| crystal | symmetry | case | experimental value | functional | result |
|---|---|---|---|---|---|
| Cs9AlTe2F8 | P-3m1 | - | - | HSE | formation energy -2.47 eV per atom |
| scheelite scandium phosphate | - | - | - | r²SCAN | net magnetic moment 0.00 μB per atom |
| LiAlTi2O6 | R3 | - | - | r²SCAN | calculated band gap 3.67 eV |
| ZnBe4PoTe4 | R3m | - | - | r²SCAN | bulk modulus 55 GPa |
| Pt₂Nb₄N₃ | P3̄m1 | - | - | r²SCAN | density 11.77 g/cm³; energy above competing phases 221 meV/atom; cohesive energy 6.65 eV/atom; states at Fermi level 0.66 per eV per atom |
| SrCaLaCu₂ZnSi₃ | Ama2 | - | - | r²SCAN | density 4.61 g/cm³; cohesive energy 3.99 eV/atom; states at Fermi level 0.232 per eV per atom |
| zirconia (ZrO₂) | P2₁/m | - | ZrO2 (baddeleyite, P21/c): formation enthalpy = -258.2 kcal/mol | r²SCAN | formation energy -3.70 eV per atom |
| Mg3V2O8 | Cmce | - | - | HSE | volume 11.0 Å³ per atom |
| Hf6Nb43Ge23 | Pm | neutral Nb vacancy | - | r²SCAN | change of the net moment by a vacancy 0.00 μB |
| Mg₃MnO₄ | Pm3̄m | - | - | r2SCAN+U | shear modulus 110 GPa; Young's modulus 268 GPa |
| BeF2 | C2/m | (130) surface | - | r2SCAN+rVV10 | surface energy 0.25 J/m² |
| CaMg₃ZnO₅ | R3m | - | - | r2SCAN+rVV10 | volume 10.1 Å³ per atom |